First-principles data

At the RPBE on r2SCAN geometries level, Rh in solid solution in MoC (P-6m2) (element-rich limits at μ_i = μ_i(pure element) or where a vacancy formation energy reaches zero, other compounds neglected) (remark: the same calculation in r2SCAN missed its lab check; this route is in doubt) shows an equilibrium activation energy of diffusion by C vacancies, from its most stable site (Mo-rich) of 7.28 eV and an equilibrium activation energy of diffusion by C vacancies, from its most stable site (C-rich) of 8.38 eV.